{"compound": "P substituting for the Si atom at a dangling-bond site (three C back bonds) near the interface between SiO2 and the polar faces of 4H-SiC", "system": "d = 0.8 Å into 4H-SiC, interface 1: SiO2/Si-face 4H-SiC(0001)", "method": "TASK", "remark": "one site in one model; one charge is only metastable; the same calculation in HSE06 missed its lab check", "trap energy E_T − E_V for the +2/+1 transition, with E_V of 4H-SiC [eV]": -0.25}